DFT results

When SnSi3 in P-3m1 is calculated with GGA-PBEsol, the lattice constant a is 4.016 Å and the lattice constant c is 13.34 Å.
When Ga2Cu in Fm-3m is calculated with GGA-PBEsol, the lattice constant a is 5.762 Å, the density is 7.046 g/cm³, the mean distance to the nearest neighbour is 2.495 Å and the shortest distance between two atoms is 2.495 Å.